the reaction Mo((CH3)3CN)2(N(CH3)2)2* → Mo(CH3C(CH2)(CH3)N)((CH3)3CN)(N(CH3)2)2* + H* on Mo(110) precovered with 1.1 (CH3)3CN per nm², 1.75 nm² cell
functional: harmonic transition-state theory on RPBE//rev-vdW-DF2
remark: may be too fast, as any rise to the separated fragments isn't counted
common logarithm of the reaction probability per surface collision from the gas phase at 300 °C, layer blocking not included: -23.9

reaction Ru(cymene)(chd)* → Ru(cyclo[C(CH(CH3)2)CHCHC(CH2)CHCH])(chd)* + H* on Ru(0001) precovered with 5.0 H per nm², 1.59 nm² cell, chd: 1,3-cyclohexadiene, cymene: p-cymene
functional: harmonic transition-state theory on RPBE//rev-vdW-DF2
remark: the search may have missed a lower arrangement of the layer; any barrier to entering the layer is left out; may be too fast, as any rise to the separated fragments isn't counted
common logarithm of the reaction probability per surface collision from the gas phase at 300 °C, layer blocking not included: -18.1